1. TaTi2O6 (space group P312): SevenNet-l3i5 (machine-learned potential) cell volume per atom 10.9 Å3/atom
2. Pt3AuSi6 (space group R-3m): DFT-PBEsol cell volume per atom 16.3 Å3/atom
3. Hf4GaO8 (space group F-43m), -1.5% biaxial strain in the (001) plane, other dimensions held: DFT (LDA) average DOS within approximately ±0.4 eV of the Fermi level 0.217 states/eV per atom
4. ordered Mg0.5Hg0.25Zn0.25Te (space group R3m): PET-OMat-S (machine-learned potential) elastic modulus C44 11.47 GPa, VRH Poisson's ratio 0.331, polycrystalline longitudinal elastic wave velocity vl 3.248 km/s, aggregate shear-wave velocity VS 1.634 km/s, θD from elastic constants 168.7 K
5. MnRh2Al (space group P4/mmm): PBEsol+SOC magnetic moment per atom 1.02 Bohr magnetons per atom
6. RbBaRhF6 (space group F-43m): QSGW calculated energy gap 7.76 eV
7. C10H8BrN3O2 (space group P2_1/m), ε_biax = +1% in the (001) plane: TPSSh calculated energy gap 3.19 eV
8. Fe5B2Si (space group I4/mcm), +1.6% uniaxial strain along [100]: DFT-PBEsol average DOS within approximately ±0.4 eV of the Fermi level 0.931 states/eV per atom, near-EF spin polarization -41.08 %, highest spin magnetic moment among all atomic sites 1.865 μB, E(ε) − E(0) 1.860 meV atom⁻¹, stress along the uniaxial loading direction (positive for tension) 3.755 GPa
9. NiAs-type NbS, -2.25% strain along the [11-20] axis, no transverse cell relaxation: DFT-PBEsol average DOS within approximately ±0.2 eV of the Fermi level 0.641 states/eV per atom, average band velocity magnitude at EF 5.331 10⁵ m/s, E(ε) − E(0) 6.297 meV atom⁻¹, stress along the uniaxial loading direction (positive for tension) -6.256 GPa
10. Pd8Pb2Bi (space group C2/m): vdW-DF3-opt2 (remark: doubtful: it includes the strain energy of another functional's geometry) enthalpy of formation -0.21 eV per atom
11. CdSnTe2 (space group P4/mmm): SCAN calculated energy gap 0.00 eV
12. Ti3MoPb2 (space group Cmmm): DFT (r2SCAN) cell volume per atom 18.6 Å3/atom
13. ordered Ag2GeS2Te0.5Se0.5 (space group Cm), ε_biax = -2% in the (001) plane: DFT-PBEsol E(ε) − E(0) 4.924 meV atom⁻¹, average in-plane stress (tensile positive) -1.550 GPa
14. RbIBr6 (space group R-3m): DFT (r2SCAN) (remark: doubtful: two programs disagree under PBEsol) reflectivity at 589 nm 48.02 %, absorption index k at 589 nm 2.529
15. BaLuAgS3 (space group Cmcm), ε_biax = +1% in the (001) plane: DFT (r2SCAN) orientationally averaged effective hole mass (harmonic average) 0.611 m0, E(ε) − E(0) 1.564 meV atom⁻¹, average in-plane stress (tensile positive) 1.179 GPa
16. C18H16N4O2 (space group P-1): DD-RSH-CAM calculated smallest valence-to-conduction band gap at the same k-point 3.702 eV
17. In2Al5Sb6As (space group R3m), ε_biax = -1.5% in the (0001) plane: r²SCAN-L cell volume per atom 29.4 Å3/atom
18. Ca2CrO4 (space group I4/mmm), sheared by +3% between the [110] and [001] axes: DFT (r2SCAN) average DOS within approximately ±0.2 eV of the Fermi level 0.354 states/eV per atom, near-EF spin polarization 100 %, highest spin magnetic moment among all atomic sites 1.942 μB, E(ε) − E(0) 2.981 meV atom⁻¹, shear stress σs 2.722 GPa
19. MgGa2SiN4 (space group I-42m): DFT-PBEsol θD from elastic constants 699.8 K
20. BaRuN3 (space group Cmcm): sX-LDA calculated energy gap 0.00 eV
21. UPd2Sn3 (space group P6/mmm): MS0 (remark: not the ground state) magnetic moment per atom 0.48 Bohr magnetons per atom
22. Cu2ZnTiS4 (space group I-4): PET-MAD-S 1.6 (machine-learned potential) cell volume per atom 18.8 Å3/atom
23. AlIn3N3As (space group Pm): r²SCAN+rVV10 enthalpy of formation -0.31 eV per atom
24. Ca2Ni6SnC (space group R-3m), ε_biax = +2.4% in the (0001) plane: DFT (r2SCAN) calculated energy gap 0.00 eV